{"compound": "WFeB2", "space_group": "Pnma", "method": "DFT (PBEsol)", "formation energy [eV atom⁻¹]": -0.4}
{"compound": "orthorhombic CaSnO2", "space_group": "Pmmn", "method": "sX-LDA", "calculated bandgap energy [eV]": 0.8}
{"compound": "Sr2SiGeH12", "space_group": "R-3m", "system": "-1.2% biaxial strain in the (0001) plane", "method": "hybrid DFT (HSE06)", "m_e* [m0]": 0.31}
{"compound": "Bi8Te3", "space_group": "R-3m", "system": "-1.5% biaxial strain in the (0001) plane", "method": "DFT (r2SCAN)", "average volume per atom [Å³ per atom]": 36}
{"compound": "monoclinic Hf2MoSnTe6S2", "space_group": "P2/m", "method": "hybrid DFT (HSE06)", "remark": "doubtful: it includes the strain energy of another functional's geometry", "formation energy [eV atom⁻¹]": -0.7}
{"compound": "Sr2RuBiO6", "space_group": "Fm-3m", "method": "hybrid DFT (HSE06)", "volumetric mass density [g/cm³]": 6.608, "average nearest-neighbor distance ⟨d_NN⟩ [Å]": 2.170, "a [Å]": 8.360, "mean Sr-site bond distance (CN = 12) [Å]": 2.960}
{"compound": "hexagonal Ti2PSn", "space_group": "P63/mmc", "method": "DFT (LDA)", "frequency of the lowest Γ-point optical mode (negative values denote imaginary frequencies) [cm⁻¹]": 80.07}
{"compound": "orthorhombic NbNi", "space_group": "Pmma", "method": "SCAN", "calculated bandgap energy [eV]": 0.0}
{"compound": "Mg3HgSSe3", "space_group": "Pm", "method": "GLLB-SC", "calculated bandgap energy [eV]": 2.6}
{"compound": "tetragonal MnCoCdSi", "space_group": "P4mm", "system": "+3.6% isotropic strain within the (100) plane", "method": "PET-OMat-S (machine-learned potential)", "average volume per atom [Å³ per atom]": 14}
{"compound": "monoclinic In6S7", "space_group": "P21/m", "system": "-0.75% isotropic strain within the (010) plane", "method": "PET-OMat-S (machine-learned potential)", "E_strained − E_unstrained [meV atom⁻¹]": 0.609, "average in-plane normal stress (+ tensile, − compressive) [GPa]": -0.531}
{"compound": "monoclinic MnFe4", "space_group": "C2/m", "system": "+3.6% isotropic strain within the (001) plane", "method": "DFT (PBEsol)", "average volume per atom [Å³ per atom]": 11}